Compound & Space group & Functional & Shear modulus [GPa] & Young's modulus [GPa] & Poisson ratio & Density [g/cm³] & Hydrostatic bulk modulus [GPa] & Universal anisotropy index \\
\hline
Sc$_{2}$PdGe$_{2}$ & P4/mbm & r²SCAN & 63.2 & 160 & 0.27 & 6.35 & 114 & 0.26 \\
TiPt$_{12}$Sn$_{3}$ & P4/mmm & r²SCAN & 71.1 & 193 & 0.36 & 17.8 & 228 & 0.24 \\
ScPt$_{2}$Ga & Cmcm & r²SCAN & 51.8 & 140 & 0.35 & 12.7 & 156 & 0.99 \\
Ce$_{2}$Ge$_{3}$O$_{9}$ & P$\bar{1}$ & r²SCAN+U & 66.4 & 173 & 0.31 & 6.16 & 144 & 0.32 \\
V4Mo2O13 & P1 & r²SCAN+U & 49.2 & 119 & 0.21 & 4.25 & 66.3 & 0.47 \\
Ni2Fe3W(PO4)6 & R3 & r²SCAN+U & 59.1 & 156 & 0.32 & 3.97 & 143 & 0.14 \\
Nb$_{6}$RhAl & Pm$\bar{3}$ & r²SCAN & 86.7 & 226 & 0.30 & 8.30 & 190 & 0.31 \\
stillwellite-type PbBPO$_{5}$ & - & r²SCAN & 49.5 & 128 & 0.29 & 5.73 & 101 & 0.44 \\